HSE06+D3(BJ) run on ordered Sn2Se1.5S1.5 [P2/m] finished: density of states within about 0.4 eV of the Fermi level = 0.280 states/eV per atom, energy of mixing from Sn2Se3 and Sn2S3 in the R-3m structure = 7.880 meV/atom
LDA run on intermetallic Sc2AgGa3 [Pmm2] finished: density of states within about 0.4 eV of the Fermi level = 0.552 states/eV per atom
PBEsol+SOC run on Y2Mn2FeCoGe4 [C222] finished: density of states within about 0.4 eV of the Fermi level = 0.723 states/eV per atom, largest orbital moment on one atom, in size = 0.030 μB
r2SCAN run on Hf3TiC4 [P4/mmm] finished: resistivity from phonons at 300 K (in the basal plane) = 20.51 μΩ cm, resistivity from phonons at 300 K (along c) = 16.93 μΩ cm, electron-phonon coupling constant λ = 0.228, electrons' mean free path at 300 K = 17.80 nm
r2SCAN run on calcium zirconium lead oxide CaZrPbO5 [P-1], +1.2% uniaxial deformation along [100] (remark: without LO-TO splitting) finished: highest zone-center phonon = 701 cm⁻¹
PBEsol run on intermetallic AgIrCu [P4/nmm] (remark: without LO-TO splitting) finished: highest zone-center phonon = 249 cm⁻¹
r2SCAN run on RbVCl3 [P63/mmc] (remark: not the ground state; doubtful: the run may have ended in a false, metastable or unconverged electronic or spin state) finished: formation energy = -1.91 eV per atom
PBEsol run on ordered In0.6Ga0.2Al0.2P [Imm2] finished: electron effective mass = 0.10 electron masses